First-principles data

Task: estimate the r²SCAN result for TaPtGa in F-43m.
Answer: largest electro-optic tensor element r_ij 2.07 pm/V, (n³r)_max 164 pm/V, maximum electro-optic figure of merit n³r/ε (ε along the field) 6.86 pm/V and RI 4.292

Q: What does r2SCAN and r2SCAN+rVV10 give for Sr2Ca2BiSbO in No. 107?
A: The largest electro-optic tensor element r_ij is 1.14 pm/V, the (n³r)_max is 26.2 pm/V and the maximum electro-optic figure of merit n³r/ε (ε along the field) is 1.33 pm/V.

Task: estimate the r2SCAN and r2SCAN+rVV10 result for Al3AsSe3 in No. 8.
Answer: largest electro-optic tensor element r_ij 1.77 pm/V, (n³r)_max 26.4 pm/V and maximum electro-optic figure of merit n³r/ε (ε along the field) 3.01 pm/V

Task: estimate the r²SCAN result for GeS2 in No. 122.
Answer: largest electro-optic tensor element r_ij 4.68 pm/V, (n³r)_max 57.4 pm/V and maximum electro-optic figure of merit n³r/ε (ε along the field) 7.34 pm/V

Task: estimate the r2SCAN and r2SCAN+rVV10 result for 3R-ZrCl2 in No. 160.
Answer: largest electro-optic tensor element r_ij 5.34 pm/V, (n³r)_max 206 pm/V and maximum electro-optic figure of merit n³r/ε (ε along the field) 18.7 pm/V

Q: What does r²SCAN give for Ca2VO3(AsO4) in Cm?
A: The largest electro-optic tensor element r_ij is 4.75 pm/V, the (n³r)_max is 27.9 pm/V and the maximum electro-optic figure of merit n³r/ε (ε along the field) is 2.96 pm/V.

Q: What does r²SCAN give for Ga5As3S3 in No. 25?
A: The largest electro-optic tensor element r_ij is 2.42 pm/V, the (n³r)_max is 55.7 pm/V and the maximum electro-optic figure of merit n³r/ε (ε along the field) is 4.76 pm/V.

Task: estimate the r²SCAN result for BaLaGaO4 in No. 19.
Answer: largest electro-optic tensor element r_ij 0.97 pm/V, (n³r)_max 7.85 pm/V and maximum electro-optic figure of merit n³r/ε (ε along the field) 0.37 pm/V

Q: What does r²SCAN give for ZnO in R3m?
A: The largest electro-optic tensor element r_ij is 4.18 pm/V, the (n³r)_max is 39.2 pm/V and the maximum electro-optic figure of merit n³r/ε (ε along the field) is 4.12 pm/V.

Task: estimate the r²SCAN result for Au2O3 in No. 43.
Answer: largest electro-optic tensor element r_ij 1.09 pm/V, (n³r)_max 22.8 pm/V and maximum electro-optic figure of merit n³r/ε (ε along the field) 3.72 pm/V

Task: estimate the r²SCAN result for CuMg2InS4 in No. 121.
Answer: largest electro-optic tensor element r_ij 1.36 pm/V, (n³r)_max 18.0 pm/V and maximum electro-optic figure of merit n³r/ε (ε along the field) 2.25 pm/V

Q: What does r2SCAN+rVV10 give for Cs3Bi2Cl9 in No. 164?
A: The largest electro-optic tensor element r_ij is 0.00 pm/V, the (n³r)_max is 0.00 pm/V and the maximum electro-optic figure of merit n³r/ε (ε along the field) is 0.00 pm/V.